Simulation summary

[PET-MAD-S 1.6 (machine-learned potential)] orthorhombic La2Ir2Cu [Immm, orthorhombic], (100) facet, 6.4 Å film: surface energy per unit area = 1.32 J m-2